Calculated properties

r2SCAN predicts that a two-dimensional (2D) nanosheet of vanadium oxytrifluoride has an ionisation energy of 10.2 eV.
HISS gives the Mg₄AgCu (100) surface [I422, tetragonal] (16.2 Å film) a density of states within about 0.2 eV of the Fermi energy of 0.339 states/eV per atom.
HSE06 predicts that ordered MgAs₀.₅P₃.₅ [P1, triclinic] has a computed bandgap energy of 1.1 eV.
r2SCAN predicts that CaCuO2 [P4/mmm] has a unit cell dimension a of 3.833 Å and a c-axis lattice parameter of 3.164 Å. In the lab, it shows a = 3.85, c = 3.16 Å (tetragonal).
vdW-DF predicts that substitutional vanadium on the strontium site in tetragonal strontium titanate (1 in 8) (remark: doubtful: differences from other cells or methods may come from unequal k-meshes, smearings or other settings) has a largest atomic spin magnetic moment of 2.582 Bohr magnetons.
HSEsol gives a (100)-oriented slab of Sc₂Ni₆Si (about 8 Å thick (on the ordered crystal's own axes), with Co for the outermost Ni) (remark: doubtful) an E_vac − EF of 3.9 eV.
PBEsol predicts that the neutral oxygen vacancy in YSiO [R-3m, rhombohedral] (24-atom cell, from the pure elements) has a defect formation enthalpy ΔHf of 6.1 eV.
HISS predicts that ordered In₀.₂Ga₀.₈As₀.₂Sb₀.₈ [Cm, monoclinic] has a me* of 0.04 m_0.
r2SCAN predicts that In₃Se₂S₂ [R3m, rhombohedral] has a density of states within about 0.4 eV of the Fermi energy of 0.328 states/eV per atom.
r2SCAN predicts that the Y₄Ge₂N (001) surface [I4/mmm, tetragonal] (15.1 Å film) has an E_vac − EF of 2.7 eV.
r2SCAN+D3(BJ) predicts that the YLuO₃ (11-20) surface [R3c, rhombohedral] (11.4 Å film) has an EA of 2.0 eV.
r2SCAN gives the (010) surface of Fe5Ir [Cmmm] (17.3 Å film) a density of states within about 0.2 eV of the Fermi energy of 0.535 states/eV per atom, a spin polarization P close to the Fermi level of -49.33 % and a largest atomic spin magnetic moment of 3.316 Bohr magnetons.
r2SCAN+rVV10+SOC gives substitutional chromium on the tantalum site in 1T-tantalum disulfide (25% Cr) a density of states within about 0.4 eV of the Fermi energy of 0.316 states/eV per atom, a M_tot per cell of 2.538 Bohr magnetons, a largest atomic spin magnetic moment of 2.799 Bohr magnetons and a largest single-atom μ_orb (magnitude) of 0.008 Bohr magnetons.
SCAN+rVV10 gives Ta3VIr2Co4 [Amm2] (remark: doubtful: it includes the strain energy of another functional's geometry) an enthalpy of mixing ΔH_mix from the P4/mbm end members Ta₂IrCo₂ and V₂IrCo₂ of 16.33 meV per atom.
LDA predicts that the KBiO₂ (100) surface [C2/c, monoclinic] (6.4 Å film) has a computed bandgap energy of 2.1 eV.
rev-vdW-DF2 gives the (110) surface of CaZn [Pm-3m] (5.1 Å film) (remark: doubtful: it includes the strain energy of another functional's geometry) a surface energy per unit area of 0.7 J m⁻².
rVV10 predicts that the neutral tin vacancy (site 1 of 2) in Sn₄PtSe₁₀ [P-3m1, trigonal] (45-atom cell, from the pure elements) has a defect formation enthalpy ΔHf of 3.5 eV.
MACE-MPA-0 (machine-learned potential) gives K₂CdSnS₄ [C2, monoclinic] an E_f of -0.9 eV/atom.
HSE06 predicts that Ca₃Zn [Pnma, orthorhombic] (remark: doubtful: it includes the strain energy of another functional's geometry) has an E_f of -0.1 eV/atom.
HSE03 predicts that a (10-10)-oriented slab of Sc₆MnAs₂ (about 12 Å thick (on the ordered crystal's own axes), with Ti for the outermost Sc) (remark: doubtful) has an E_vac − EF of 3.4 eV.
HSE06 predicts that ordered In₀.₄Al₀.₆P₀.₈As₀.₂ [Imm2, orthorhombic] has a mean atomic volume of 23 Å^3/atom.
r2SCAN gives substitutional mercury on the aluminum site (4-fold site) in La₂ScPt₄Al₃ [C222, orthorhombic] (1 in 9) a density of states within about 0.4 eV of the Fermi energy of 0.700 states/eV per atom.
PBEsol predicts that substitutional antimony on the tin site in NbNiSn [P6₃/mmc, hexagonal] (1 in 12) has a substitution energy E_sub of 0.1 eV.
TASK predicts that the (001) surface of Sc3Hf4Zr4 [Immm] (17.4 Å film) has an E_vac − EF of 2.9 eV.